DFT results

| Crystal | Symmetry | System | Method | Remark | Result | lab value |
|---|---|---|---|---|---|---|
| Al₄CoIr₅ | P4/mmm, No. 123 | -1% (001) biaxial strain | DFT-PBEsol | - | DOS within ~0.2 eV of EF 0.499 states/eV per atom; near-EF spin polarization -55.69 %; highest spin moment of any atom 1.983 Bohr magnetons; magneto-crystalline anisotropy energy per atom (positive values indicate an easy axis) 0.185 meV per atom; MCA energy density (+ easy axis, − easy plane) 2.261 MJ/m³; μ_orb of the most magnetic element 0.025 Bohr magnetons | - |
| CoIr₂Ta | Ama2, No. 40 | - | DFT (LDA) | - | DOS within ~0.2 eV of EF 0.574 states/eV per atom | - |
| Ga₃Zr | I4/mmm, No. 139 | - | LDA (VWN) | - | DOS within ~0.2 eV of EF 0.284 states/eV per atom; Fermi velocity averaged over the Fermi surface 7.275 10⁵ m/s | - |
| Fe2PtAl3 | P4/mmm | +2% uniaxial strain along [100] | DFT-r2SCAN | - | DOS within ~0.2 eV of EF 0.536 states/eV per atom; near-EF spin polarization -50.68 %; highest spin moment of any atom 0.333 Bohr magnetons | - |
| AgRh₂ | P3̄m1, No. 164 | constrained to the Rh₂Pd lattice | DFT-r2SCAN | - | DOS within ~0.2 eV of EF 1.062 states/eV per atom; Fermi velocity averaged over the Fermi surface 4.009 10⁵ m/s | - |
| CuGa₃La | I4mm, No. 107 | - | DFT-r2SCAN | - | DOS within ~0.2 eV of EF 0.298 states/eV per atom | - |
| Au₂LaZn₂ | I4/mmm, No. 139 | - | WC | - | DOS within ~0.2 eV of EF 0.594 states/eV per atom | - |
| CoZn₃ | I4/mmm, No. 139 | - | HISS | - | DOS within ~0.2 eV of EF 0.319 states/eV per atom; Fermi velocity averaged over the Fermi surface 6.677 10⁵ m/s | - |
| TaCrIr6 | P4/mmm | - | DFT-HSE06 | - | DOS within ~0.2 eV of EF 0.421 states/eV per atom; near-EF spin polarization 38.27 %; highest spin moment of any atom 2.888 Bohr magnetons | - |
| potassium hexafluoroiridate(IV) (K₂IrF₆) | P3̄m1, No. 164 | - | vdW-DF-cx | - | DOS within ~0.2 eV of EF 0.818 states/eV per atom; near-EF spin polarization -96.27 %; highest spin moment of any atom 0.653 Bohr magnetons | - |
| Hf₃Sn | Pm3̄n, No. 223 | - | DFT-PBEsol | - | DOS within ~0.2 eV of EF 1.210 states/eV per atom; isotropic shear modulus μ (Hill approximation) 42.51 GPa; Hill-averaged Young's modulus 114.1 GPa; C11 234.0 GPa; C12 63.20 GPa; C44 25.57 GPa | - |
| AgAu₂BiSr₄ | R3̄m, No. 166 | - | DFT-PBEsol | - | DOS within ~0.2 eV of EF 0.518 states/eV per atom | - |
| Ag₂STe₂ | C2/m, No. 12 | - | TASK | - | DOS within ~0.2 eV of EF 0.415 states/eV per atom | - |
| CInSSc | P2/m, No. 10 | +1.5% uniaxial strain parallel to [001] | OFR2 | - | DOS within ~0.2 eV of EF 0.149 states/eV per atom | - |
| CN₄Nb₅ | R3̄m, No. 166 | under 6 GPa pressure | DFT (LDA) | doubtful | DOS within ~0.2 eV of EF 0.462 states/eV per atom | - |
| cubic perovskite BaNbO₃ | - | +1% (111) biaxial strain | rSCAN | - | DOS within ~0.2 eV of EF 0.257 states/eV per atom | - |
| IrPd₃Si₄Zr₂ | P4̄m2, No. 115 | - | DFT (LDA) | - | DOS within ~0.2 eV of EF 0.282 states/eV per atom | - |
| HfMo₅ | Cmmm, No. 65 | - | DFT-r2SCAN | - | DOS within ~0.2 eV of EF 0.446 states/eV per atom; isotropic shear modulus μ (Hill approximation) 104.6 GPa; Hill-averaged Young's modulus 273.2 GPa; Poisson's ratio νH in the Hill approximation 0.306; aggregate compressional wave velocity VP 5.790 km s⁻¹; transverse acoustic velocity vT in polycrystalline form 3.063 km s⁻¹ | - |
| Ni2B | I4/mcm | +2.25% shear strain between [001] and [100] | DFT-r2SCAN | - | DOS within ~0.2 eV of EF 0.584 states/eV per atom; elastic strain energy 1.312 meV per atom; σ_shear 2.213 GPa | - |
| Bi₂NiSc | P4/nmm, No. 129 | - | DFT-PBEsol | - | DOS within ~0.2 eV of EF 0.632 states/eV per atom | - |
| AuInNi | Imma, No. 74 | - | SCAN+rVV10 | - | DOS within ~0.2 eV of EF 0.455 states/eV per atom | - |
| IrCoAl2 | P4/mmm | +3% biaxial strain in the (001) plane | SCAN | - | DOS within ~0.2 eV of EF 0.224 states/eV per atom; Fermi velocity averaged over the Fermi surface 6.182 10⁵ m/s; near-EF spin polarization 25.17 %; highest spin moment of any atom 0.653 Bohr magnetons | - |
| dimanganese boride (Mn₂B) | I4/mcm, No. 140 | under 8 GPa pressure | DFT (LDA) | - | DOS within ~0.2 eV of EF 0.788 states/eV per atom | - |
| AlSc₆Sn | P4/mmm, No. 123 | [001], [100] shear strain component = +4.5% | DFT-PBEsol | - | DOS within ~0.2 eV of EF 1.632 states/eV per atom; elastic strain energy 7.053 meV per atom; σ_shear 2.322 GPa | - |
| Cs₂F₂I₄Mn | I4/mmm, No. 139 | - | DFT-r2SCAN | - | DOS within ~0.2 eV of EF 0.187 states/eV per atom; near-EF spin polarization 32.32 %; highest spin moment of any atom 3.304 Bohr magnetons | - |
| AuO₃Pr | R3̄c, No. 167 | - | DFT-PBEsol | - | DOS within ~0.2 eV of EF 1.476 states/eV per atom; near-EF spin polarization 80.01 %; highest spin moment of any atom 1.705 Bohr magnetons | - |
| Mn2SnPb3 | Fmm2 | +1.2% biaxial strain in the (001) plane | rev-vdW-DF2 | - | DOS within ~0.2 eV of EF 0.779 states/eV per atom; near-EF spin polarization -18.03 %; highest spin moment of any atom 2.947 Bohr magnetons | - |
| NbPdTaTe₆ | Cm, No. 8 | - | DFT-HSE06 | - | DOS within ~0.2 eV of EF 0.204 states/eV per atom | - |
| Mg2Cd2ZnTe5 | R3m | - | DFT-r2SCAN | - | DOS within ~0.2 eV of EF 0.289 states/eV per atom | - |
| ScCuAl4Ge2 | R-3m | +2.4% shear strain between [0001] and [11-20] | DFT-PBEsol | - | DOS within ~0.2 eV of EF 0.201 states/eV per atom; elastic strain energy 1.859 meV per atom; σ_shear 1.421 GPa | - |
| GaGeMn | P4/nmm, No. 129 | +2% (001) biaxial strain | optB88-vdW | - | DOS within ~0.2 eV of EF 0.726 states/eV per atom; near-EF spin polarization -60.72 %; highest spin moment of any atom 1.682 Bohr magnetons | unstrained GaGeMn (Cu2Sb type, P4/nmm): ordered moment 1.66 μB (for Mn, M(I) site) |
| Hf6CN2 | P-31m | - | DFT (LDA) | - | DOS within ~0.2 eV of EF 0.883 states/eV per atom | - |